* CrCmOTe$_{2}$ (C2/m): DFT (r2SCAN) minimum chromium–oxygen bond distance d$_{min}$ 2.06 Å, shortest Cm–O bond length 2.35 Å, minimum chromium–tellurium bond distance d$_{min}$ 2.69 Å
* Y2Ni4Ge3P (P4mm): DFT (r2SCAN) minimum nickel–phosphorus bond distance d$_{min}$ 2.25 Å, minimum nickel–germanium bond distance d$_{min}$ 2.32 Å, minimum yttrium–nickel bond distance d$_{min}$ 3.02 Å, minimum yttrium–germanium bond distance d$_{min}$ 3.08 Å
* MnRu (Pnma): DFT (r2SCAN) minimum manganese–ruthenium bond distance d$_{min}$ 2.63 Å
* Ag7Al2 (P-3m1): DFT (r2SCAN) Ag–Ag nearest-neighbor distance 2.74 Å, minimum silver–aluminum bond distance d$_{min}$ 2.74 Å
* Hf2CoPd (C2/m): DFT (r2SCAN) minimum hafnium–cobalt bond distance d$_{min}$ 2.60 Å, minimum hafnium–palladium bond distance d$_{min}$ 2.76 Å
* C$_{14}$H$_{12}$ClIN$_{2}$O$_{3}$ (P$\bar{1}$): r²SCAN+rVV10 minimum carbon–chlorine bond distance d$_{min}$ 1.73 Å, minimum carbon–iodine bond distance d$_{min}$ 2.09 Å
* Au$_{12}$In$_{5}$Si$_{2}$ (C2/m): DFT (r2SCAN) minimum gold–silicon bond distance d$_{min}$ 2.56 Å, minimum gold–indium bond distance d$_{min}$ 2.79 Å
* LiTiCl$_{4}$ (P2/m): r²SCAN+U+rVV10 minimum titanium–chlorine bond distance d$_{min}$ 2.37 Å, minimum lithium–chlorine bond distance d$_{min}$ 2.52 Å
* Fe$_{3}$Al (Pm$\bar{3}$n): DFT (r2SCAN) Fe–Fe nearest-neighbor distance 2.31 Å, minimum iron–aluminum bond distance d$_{min}$ 2.58 Å
* Sc13Zr3 (Amm2): DFT (r2SCAN) Zr–Zr nearest-neighbor distance 3.12 Å, minimum scandium–zirconium bond distance d$_{min}$ 3.18 Å, Sc–Sc nearest-neighbor distance 3.20 Å
* YCuZnAl$_{2}$ (I4mm): DFT (r2SCAN) minimum copper–zinc bond distance d$_{min}$ 2.37 Å, minimum copper–aluminum bond distance d$_{min}$ 2.45 Å, minimum yttrium–zinc bond distance d$_{min}$ 3.08 Å
* Pd4Cu3Al2 (P-3m1): DFT (r2SCAN) Cu–Cu nearest-neighbor distance 2.50 Å, minimum copper–aluminum bond distance d$_{min}$ 2.51 Å, minimum palladium–aluminum bond distance d$_{min}$ 2.55 Å, minimum palladium–copper bond distance d$_{min}$ 2.56 Å
* Ba5In9 (Cmcm): DFT (r2SCAN) In–In nearest-neighbor distance 3.03 Å, minimum barium–indium bond distance d$_{min}$ 3.54 Å
* RbInSnF$_{6}$ (P312): DFT (r2SCAN) minimum indium–fluorine bond distance d$_{min}$ 2.09 Å, minimum tin–fluorine bond distance d$_{min}$ 2.39 Å, minimum rubidium–fluorine bond distance d$_{min}$ 2.85 Å
* SrCrPa$_{2}$O$_{8}$ (Cmmm): DFT (r2SCAN) minimum chromium–oxygen bond distance d$_{min}$ 1.90 Å, minimum protactinium–oxygen bond distance d$_{min}$ 2.14 Å, minimum strontium–oxygen bond distance d$_{min}$ 2.33 Å
* Ba2AgPaS5 (Cmc21): r²SCAN+rVV10 minimum silver–sulfur bond distance d$_{min}$ 2.45 Å, minimum protactinium–sulfur bond distance d$_{min}$ 2.55 Å, minimum barium–sulfur bond distance d$_{min}$ 3.02 Å
* K$_{2}$InPu$_{3}$O$_{12}$ (C2): DFT (r2SCAN) minimum plutonium–oxygen bond distance d$_{min}$ 1.89 Å, minimum indium–oxygen bond distance d$_{min}$ 2.10 Å, minimum potassium–oxygen bond distance d$_{min}$ 2.91 Å
* Cs$_{4}$P$_{2}$Se$_{6}$·4H$_{2}$O (Pnnm): DFT (r2SCAN) minimum hydrogen–oxygen bond distance d$_{min}$ 0.97 Å, minimum phosphorus–selenium bond distance d$_{min}$ 2.18 Å, minimum cesium–oxygen bond distance d$_{min}$ 3.10 Å
* K2Tl2ZnF6 (C2/m): DFT (r2SCAN) minimum zinc–fluorine bond distance d$_{min}$ 2.02 Å, minimum thallium–fluorine bond distance d$_{min}$ 2.59 Å, minimum potassium–fluorine bond distance d$_{min}$ 2.60 Å
* ScNiRhCu (Pmmm): DFT (r2SCAN) minimum nickel–copper bond distance d$_{min}$ 2.63 Å, minimum scandium–rhodium bond distance d$_{min}$ 2.63 Å
* Ba$_{2}$Mg$_{3}$Ag$_{2}$ (C2/m): DFT (r2SCAN) minimum magnesium–silver bond distance d$_{min}$ 2.90 Å, minimum barium–silver bond distance d$_{min}$ 3.38 Å
* TiTa$_{6}$Rh (Amm2): DFT (r2SCAN) minimum titanium–rhodium bond distance d$_{min}$ 2.74 Å, minimum tantalum–rhodium bond distance d$_{min}$ 2.79 Å, Ta–Ta nearest-neighbor distance 2.80 Å
* Ba$_{2}$SrZn (P4/mmm): DFT (r2SCAN) minimum barium–zinc bond distance d$_{min}$ 3.52 Å, Sr–Sr nearest-neighbor distance 4.18 Å
* Ti$_{6}$MnIn$_{2}$ (P$\bar{6}$2m): DFT (r2SCAN) minimum titanium–manganese bond distance d$_{min}$ 2.50 Å, minimum titanium–indium bond distance d$_{min}$ 2.93 Å